Si: silicon with 1 Cu, 1 Si and 2 H added, in charge state +1, structure ae733e; PBEsol; energy change from the start -1.19 eV
LaPtCuSn2 (P4/nmm, #129); r²SCAN; cell volume per atom 22.2 Å³ per atom
B2 AuZn, (221) slab; r²SCAN; E_surf 0.93 J m⁻²
aluminium vanadate (R-3, #148); r2SCAN+rVV10; ΔE_f -2.78 eV per atom
InTeBr (P2_1/c, #14); TASK; calculated offset of the lowest direct gap above the band gap from the TASK meta-GGA 0.00 eV
NaMoO2(PO4) (Fddd, #70); r²SCAN; ΔE_f -2.26 eV per atom
cation-first GaInP2-on-GaInAs2 heterojunction at a strain of +0%; PBE (remark: positive if it keeps its carrier in the second material); valence band offset 0.196 eV; CBO 0.556 eV
ReAlSi (Cmcm, #63), H interstitial defect (H(i)); DFT-LDA; H–host binding energy for a single guest atom -1.30 eV; effective volume of one added hydrogen atom 3.3 Å³; change in the cell's net magnetic moment due to a single hydrogen interstitial 0.00 μ_B
Cs2Pt7 (P6/m, #175); r²SCAN; volumetric mass density 10.10 g/cm³; E_coh 4.64 eV per atom; electronic density of states at the Fermi level N(E_F) 0.813 per eV per atom
vacancy on a fourfold site neighboring Ti in HfO2 for Δμ(O) = −3 eV; HSE; E_relax for the first trapped electron 1.10 eV; optical depth of the first trapped electron 3.52 eV
Rb2Re3Se6 (C2/c, #15); r²SCAN; volumetric mass density 7.02 g/cm³; ΔE vs. competing phases -89 meV/atom; E_coh 4.37 eV per atom
La4NiN (C2/m); r²SCAN; ΔE_f -0.57 eV per atom
FeOCl-type zirconium nitride chloride; HSE06+D3; net spin moment 0.00 μB/atom
PdPtSi (Pnma, #62); r²SCAN; volumetric mass density 12.57 g/cm³; E_coh 5.56 eV per atom; electronic density of states at the Fermi level N(E_F) 0.178 per eV per atom
copper tantalum telluride (P-43m, #215); r²SCAN; ΔE_f -0.33 eV per atom
Sc2Rh3Bi (P4/mmm, #123), (001) slab, another cut of the same face; r2SCAN+rVV10; E_surf 1.04 J m⁻²